| compound | symmetry | case | method | atomic volume [Å³/atom] |
|---|---|---|---|---|
| rhombohedral La2FeRhO6 | R-3 | - | r2SCAN | 12.2 |
| CaAl2ZrO6 | R32 | - | SevenNet-l3i5+D3(BJ) (machine-learned potential) | 9.8 |
| trigonal SrCa2CuSi2O8 | P-3m1 | - | PBEsol | 11.9 |
| trigonal Y2S2Te | P-3m1 | - | r2SCAN | 26.6 |
| tetragonal K2CdSiTe4 | I-42m | +2% biaxial strain in the (110) plane | PET-MAD-S 1.6 (machine-learned potential) | 34.2 |
| ZrNAt | Pmmn | - | r2SCAN+D3(BJ) | 25.3 |
| As2SSe2 | C2/m | - | rev-vdW-DF2 | 23.0 |
| orthorhombic TiWPtSi3 | Amm2 | - | PET-OMat-S (machine-learned potential) | 14.7 |
| Mo6Ni7 | R-3m | - | PBEsol | 12.5 |
| SbS2 | C2/m | - | r2SCAN+D3(BJ) | 23.8 |
| triclinic C2ClNO | P-1 | at 1.5 GPa | PET-OMAD-S+D3(BJ) (machine-learned potential) | 14.6 |
| tetragonal Hf3FeRh2 | P4/mmm | +2.4% biaxial strain in the (001) plane | PBEsol | 16.3 |
| tetragonal Ba2RuMgN | P4/mmm | - | r2SCAN | 26.5 |
| triclinic ZrTeFI | P1 | - | HSE06+D3 | 25.4 |
| monoclinic LiGeBiSe3 | Pm | - | PBEsol | 23.3 |
| monoclinic SnS2 | P21/c | - | HSE06+D3 | 29.3 |